Calculated properties

With r2SCAN on HSE06 geometries, we obtain for a defect pair of Al replacing La and Y replacing La in hexagonal La2O3 (P-3m1, No. 164) (charge +1, spin 1/2, about C1 symmetry, nucleus: O with 1 Y at 2.30 Å, 3 La at 2.41 to 2.50 Å and 1 O at 2.47 Å, 2.47 Å from the atom with the most spin) (remark: a lower, rearranged state exists; in a test radical the isotropic part was over 25% off the all-electron value) a ¹⁷O Fermi contact term of -45.8 MHz and an anisotropic ¹⁷O hyperfine coupling constant b (A∥ = a + 2b) of -37.4 MHz.
Calculations on an ordered monolayer of the thiol C6H6S (R-SH → RS* + H*, R = phenyl, H* on a surface anion) on bare rutile SnO2(110) (3.11 molecules per nm², 2 per cell) with r2SCAN+rVV10 on rev-vdW-DF2 geometries (remark: this kind of calculation missed its lab check; sensitive to the slab's thickness; such changes were mostly too negative) yield a ΔΦ (vacuum level shift, no band bending) of -1.30 eV.
With r2SCAN on r2SCAN+rVV10 geometries, we obtain for the reaction Si-CH3 + H2S → Si-SH + CH4 of one molecule with one Si-CH3 bond in hydrogenated amorphous silicon carbide (a-SiC:H, 42 at.% H, Si40C44H60 cell) (single Si–C bond (1.87 Å) selected for a low-lying transition state, with the Si under attack coordinated by 1 H + 3 C and the leaving C coordinated by 3 H + 1 Si, angles to the bond 107°, 112° and 114°) (remark: barely checked against measurements; the glass is a bond-switching model; probably about 0.2 eV too low, to judge by coupled cluster on molecules) a transition state energy E_TS (referenced to the free gas and pristine glass) of 2.23 eV and an activation energy relative to the molecule's lowest-energy state next to the bond of 1.94 eV.
With HSE06-D3(BJ)//r2SCAN+rVV10, we obtain for the reaction O-ZnEt* + H2O → O-Zn(OH)* + C2H6 (co-reactant's ligand exchange; following O-H* + ZnEt2 → O-ZnEt* + C2H6; the grafted Zn is bonded to one O and two OH of the surface) on hydroxylated α-Al2O3(0001), with 15.3 bridging OH per nm² (computational cell spanning 1.37 nm^2) (remark: r2SCAN+rVV10 missed its lab check on barriers; the reference surface relaxed to a lower form) an E_a (from the adsorbed state) of 1.41 eV, a ΔE‡ relative to separated reactants of 0.77 eV and an activation barrier for the reverse reaction, starting from the adsorbed products of 1.58 eV.
Calculations on the reaction SnH2* → Sn* + H2(g) (elimination from an adsorbed fragment; the group's H leaves with one of its own H atoms) bridging neighbouring atoms of two dimers in one row (Ge and Ge) on otherwise bare Ge(001)-(2×1) (2.56 nm² simulation cell) with rev-vdW-DF2//r2SCAN+rVV10 (remark: not checked against measurements; a state with two lone dangling bonds may have a lower, spin-polarized form; the surface rearranged as it relaxed) yield a forward reaction barrier, E_a,fwd of 0.74 eV and an E_a,rev (from adsorbed products) of 0.88 eV.
With LDA, we obtain for HfO2 (polar orthorhombic, No. 29) doped with Gd on 12.5% of cation sites and F on 6.25% of anion sites (zero stress, single Hf28Gd4O60F4 SQS, single domain, axis 1 ∥ long axis, axis 3 ∥ P (fluorite reference)) (remark: not checked against measurements) a stiffness tensor element c44 of 85 GPa, a stiffness tensor element c55 of 90 GPa and a stiffness tensor element c66 of 124 GPa.
Calculations on a surface Zn atom (bonded to 4 O; 2.6 Å below the adsorbate-free surface's top heavy atom) beside the adsorbed product of the step O-H* + O-AlCl2* → (O)2AlCl* + HCl (earlier: AlCl3 monomer binds at O-H and loses Cl as HCl) on amorphous InGaZnO4 with 6.9 OH per nm² (coverage 0.86 per nm²) with r2SCAN on r2SCAN+rVV10 geometries (remark: one small patch, and a learned potential made the glass; the surface is metastable, as it has a lower form; the product may have lower forms) yield a ground-state Bader charge of Zn of 1.28 e and an atoms-in-molecules (AIM) charge on Zn with the core vacancy present and its charge counted of 1.88 e.
With r2SCAN+rVV10, we obtain for the removal of one surface atom as TiF4(g) on fluorinated anatase TiO2(101), with 5.2 terminal F and 5.2 bridging F per nm², after adsorbing 5.2 HF per nm² (in-plane supercell area: 1.16 nm2) (remark: not checked against measurements; a rebuilt layer, which a real surface needn't reach; an upper bound) an E_removal (easiest site found, any ligands from the surface) of 4.27 eV.
With transition-state theory on PBEsol with r2SCAN+rVV10's prefactor, we obtain for Mg/InAs(110) (single adatom, bare surface) (remark: the same calculation in r2SCAN+rVV10 missed its lab check on barriers; the adatom is metastable, as it's lower once it enters or rearranges the surface) a rate constant k_hop(25 °C) per path, easiest direction of 59 s⁻¹, a rate constant k_hop(100 °C) per path, easiest direction of 9400 s⁻¹, a rate constant k_hop(250 °C) per path, easiest direction of 3e+06 s⁻¹ and a rate constant k_hop(400 °C) per path, easiest direction of 7.5e+07 s⁻¹.
With r2SCAN molecular dynamics, we obtain for the recoil ejection of AlCl from the surface of clean Al(111) surface after addition of 4.8 Cl/nm² (kick along the outward normal to the group fragment of 1 Al and 1 Cl as a whole, which has 3 Al-Cl bonds to the surface and whose Al lies 2.08 Å below the highest atom, 0.83 nm² cell at 0 K, one trajectory after a recoil of 6.75 eV) a ΔE_pot(t = 12.98 fs) of 1.20 eV, a ΔE_pot(t = 25.93 fs) of 2.89 eV, a ΔE_pot(t = 45.68 fs) of 4.47 eV, a ΔE_pot(t = 207.19 fs) of 2.94 eV, a ΔE_pot(t = 225.35 fs) of 3.71 eV and a ΔE_pot(t = 275.06 fs) of 5.66 eV.
Calculations on the gas-phase dissociative electron attachment e⁻ + Ru(CO)4(NCMe) → Ru(CO)3(NCMe)⁻ (rearranged) + CO (NCMe: acetonitrile) with r2SCAN-D4//ωB97X-D3(BJ) (remark: not checked against measurements) yield a thermochemical threshold at 0 K of -0.01 eV.
Calculations on an O atom (bonded to 3 In and 1 Ga; 3.21 Å from the defect) at an O vacancy (charge 0; the missing O was bonded to 2 In and 1 Ga; nearest metals Ga at 1.5 Å, In at 1.9 Å, In at 2.4 Å, In at 3.2 Å and Ga at 3.3 Å) in indium gallium oxide (amorphous, 2 In per 1 Ga) with r2SCAN (remark: not checked against measurements; a learned potential made the glass; with the core hole its sign may differ) yield an initial-state O 1s core-level binding energy shift relative to the O average in the defect-free film of 0.13 eV and an initial-state O 1s core-level shift (CLS) from the same atom's binding energy in the pristine structure of 0.01 eV.